| Crystal | System | Method | Remark | Result |
|---|---|---|---|---|
| freestanding ZrO2 membrane with (211) faces and 5 cation layers, derived from the antipolar orthorhombic Pbca polymorph | (a, b, c) = (10.1, 5.3, 5.1) Å for indexing, 2:1 F-for-O exchange on both faces, 4 O replaced per face per 91 Å² cell | r2SCAN+rVV10 | not checked against measurements | d_1,2 (cation layers numbered from the surface, mean of both surfaces) 2.960 Å; d_2,3 (cation layers numbered from the surface, mean of both surfaces) 2.958 Å |
| a free-standing (101) film of 8 cation layers cut from monoclinic (P21/c) Hf0.5Zr0.5O2 | Hf and Zr in alternate planes, with 2 H2O taken up on each face per 41 Å² cell | r2SCAN+rVV10 | not checked against measurements | d_1,2 (cation layers numbered from the surface, mean of both surfaces) 1.585 Å; d_2,3 (cation layers numbered from the surface, mean of both surfaces) 1.745 Å; d_3,4 (cation layers numbered from the surface, mean of both surfaces) 1.666 Å; d_4,5 (cation layers numbered from the surface, mean of both surfaces) 1.722 Å |
| freestanding HfO2 membrane with (010) faces and 6 cation layers, derived from the antipolar orthorhombic Pbca polymorph | HF adsorbed on both surfaces at 2 per 50 Å² each, indexed to lattice parameters 10.0, 5.2 and 5.0 Å | r2SCAN+rVV10 | not checked against measurements | d_1,2 (cation layers numbered from the surface, mean of both surfaces) 2.579 Å; d_2,3 (cation layers numbered from the surface, mean of both surfaces) 2.617 Å; d_3,4 (cation layers numbered from the surface, mean of both surfaces) 2.604 Å |
| unsupported (101) slab of rutile GeO2 (space group P42/mnm) containing 6 cation layers | 2×1 cell with per-face substitution 1 × (3 O ⟶ 2 N), 46 Å² cell area | r2SCAN+rVV10 | not checked against measurements | d_1,2 (cation layers numbered from the surface, mean of both surfaces) 2.358 Å; d_2,3 (cation layers numbered from the surface, mean of both surfaces) 2.401 Å; d_3,4 (cation layers numbered from the surface, mean of both surfaces) 2.417 Å |
| freestanding GaN thin film with (0001) orientation and 6 cation layers derived from the wurtzite structure (P63mc) | (2×2) cell, OH⁻(ads) on the (+) face, H⁺(ads) on the (−) face, 4 of each per 35 Å² | r2SCAN+rVV10 | not checked against measurements; the relaxation didn't fully converge | cation interlayer distance d_1,2, counted from the positive polar face 3.024 Å; cation interlayer distance d_2,3, counted from the positive polar face 2.594 Å; cation interlayer distance d_3,4, counted from the positive polar face 2.609 Å; cation interlayer distance d_4,5, counted from the positive polar face 2.609 Å; cation interlayer distance d_5,6, counted from the positive polar face 2.615 Å |